Simulation summary

Crystal & Symmetry & Functional & Net moment [μB per atom] \\
\hline
SnGeOF$_2$ & C2/m, monoclinic & rev-vdW-DF2 & 0.0 \\
CaMgPd$_2$ & Fm$\bar{3}$m, cubic & GGA-PBEsol & 0.0 \\
RbSbP$_2$S$_6$ & P2$_1$, monoclinic & r²SCAN+rVV10 & 0.0 \\
TlAuO$_2$ & I$\bar{4}$2d, tetragonal & GGA-PBEsol & 0.0 \\